BaCuIn2 (space group Cmcm, no. 63) by DFT-r2SCAN → 450 nm reflectance 50 %, 550 nm reflectance 49 %, 633 nm reflectance 52 %, 650 nm reflectance 53 %
Mg6Ga5Bi (space group Cmmm, no. 65) by DFT-r2SCAN → 450 nm reflectance 68 %, 550 nm reflectance 73 %, 633 nm reflectance 76 %, 650 nm reflectance 76 %
Sc3RuAl3Ge2 (space group P-62m, no. 189) by DFT-r2SCAN → 450 nm reflectance 52 %, 550 nm reflectance 44 %, 633 nm reflectance 49 %, 650 nm reflectance 50 %
TiPdP (space group P-62m, no. 189) by DFT-r2SCAN → 450 nm reflectance 46 %, 550 nm reflectance 52 %, 633 nm reflectance 52 %, 650 nm reflectance 51 %
Mg6Ni2Sn (space group Immm, no. 71) by DFT-r2SCAN → 450 nm reflectance 65 %, 550 nm reflectance 63 %, 633 nm reflectance 64 %, 650 nm reflectance 64 %
Ba3CaY3Te8 (space group R-3m, no. 166) by r²SCAN+rVV10 → 450 nm reflectance 31 %, 550 nm reflectance 23 %, 633 nm reflectance 20 %, 650 nm reflectance 20 %
SrRh2Si2 (space group I4/mmm, no. 139) by DFT-r2SCAN → 450 nm reflectance 40 %, 550 nm reflectance 43 %, 633 nm reflectance 46 %, 650 nm reflectance 48 %
ScWRu2 (space group P4/mmm, no. 123) by DFT-r2SCAN → 450 nm reflectance 53 %, 550 nm reflectance 59 %, 633 nm reflectance 60 %, 650 nm reflectance 60 %
Sc3MgAu4 (space group R-3m, no. 166) by DFT-r2SCAN → 450 nm reflectance 36 %, 550 nm reflectance 41 %, 633 nm reflectance 59 %, 650 nm reflectance 63 %
Y8GeSe3S4 (space group R-3m) by DFT-r2SCAN → 450 nm reflectance 21 %, 550 nm reflectance 27 %, 633 nm reflectance 37 %, 650 nm reflectance 43 %
ZrCuZn (space group P-62m, no. 189) by DFT-r2SCAN → 450 nm reflectance 54 %, 550 nm reflectance 60 %, 633 nm reflectance 60 %, 650 nm reflectance 59 %
BaMg6Zn2 (space group P4/mmm) by DFT-r2SCAN → 450 nm reflectance 82 %, 550 nm reflectance 74 %, 633 nm reflectance 72 %, 650 nm reflectance 72 %